We ran PBEsol on the (010) face of Ti3Hf2Ge4 [P21/c] (film 13.7 angstroms in thickness) and found that its E_surf is 2.31 J m⁻².

Experiment gives Pd (fcc, Fm-3m) a mean surface energy of 2.1 J/m². When the (111) surface of Pd [Fm-3m] (13.4 Å film) is calculated with MEAM (force field), the E_surf is 1.43 J m⁻².

We ran HSE06 on the (100) face of ordered Mg0.2Zn0.8Se [I-4] (film 9.0 angstroms in thickness) and found that its nearest-neighbor distance averaged over all atoms is 2.359 Å, its separation of the film's two opposite outermost atomic planes is 8.845 Å and its shortest interatomic distance is 2.256 Å.

When CuAgAsO4 [I-4] is calculated with r2SCAN, the maximum spin magnetic moment on a single atom is 0.660 Bohr magnetons.

When a neutral oxygen interstitial defect (O_i) in Cr2MnSe4 [Fd-3m] (simulation box of 28 atoms) is calculated with r2SCAN, the largest atomic shift in the host crystal is 0.807 Å.

When a neutral Mg-on-Sr antisite (next to 8 Mg, 5 Sr and 1 Y) in Sr3Mg4Y [P4/mmm] (32-atom cell) is calculated with PBEsol, the DOS near E_F (about ±0.4 eV) is 0.920 states/eV per atom.

We ran HSE06 on Al3NiAu2Zr2Hf [Amm2] and found that its computed electronic band gap is 0.00 eV.

When the (001) face of ZnCsBr3 [C2/m] (film 17.4 angstroms in thickness) is calculated with r2SCAN, the ionization potential is 6.53 eV.

We ran PBEsol on Ru4CoIr7 [C2] and found that its DOS near E_F (about ±0.4 eV) is 0.970 states/eV per atom and its mixing energy relative to RuCo2 and RuIr2 in the Immm structure is 4.074 meV per atom.

We ran WC on the (110) face of chalcopyrite CuBSe2 (film 7.4 angstroms in thickness) and found that its EA is 3.82 eV.

When the (110) face of Ni4Pt5 [I4/mmm] (film 11.3 angstroms in thickness) is calculated with PBEsol, the E_surf is 2.22 J m⁻².

We ran PET-OMat-S (machine-learned potential) on CuCo4Ru2 [P3m1] and found that its elastic stiffness coefficient c44 is 79.49 GPa and its Hill-averaged Poisson ratio is 0.288.